Computed values

According to TASK, S on Si's site with added H near the interface of SiO2 on Si0.75Ge0.25(001) strained to Si (3.9 Å into the Si0.75Ge0.25 from interface 1) (remark: one site in one model; the same calculation in HSE06 missed its lab check) has a thermodynamic charge transition level ε(+1/0) referenced to the Si0.75Ge0.25 valence band maximum of 0.42 eV.
According to TASK, an O-vacancy–2H complex near the interface of a HfO2/SiO2 bilayer on Si0.75Ge0.25(001) strained to Si (1.3 Å from SiO2/Si0.75Ge0.25 interface 1 on the upper (001) face of Si0.75Ge0.25, within the amorphous SiO2) (remark: one site in one model; one charge is only metastable; the same calculation in HSE06 missed its lab check) has a thermodynamic charge transition level ε(+2/0) referenced to the Si0.75Ge0.25 valence band maximum of -1.30 eV.